DFT results

crystal & case & theory & remark & shortest bond from adsorbate W to surface F [angstrom] & largest Δr(W–Cl) upon adsorption [angstrom] \\
\hline
WCl5 adsorbed on fluorinated rutile TiO2(110) with 5.2 terminal and 5.2 bridging F per nm² & coverage 0.87 × 10¹⁴ cm⁻², molecular state & r2SCAN+rVV10 & a self-trapped state could be lower; the gap nearly closes, so it's sensitive to the cell and method; the surface is metastable, as it has a lower form & 2.01 & 0.051 \\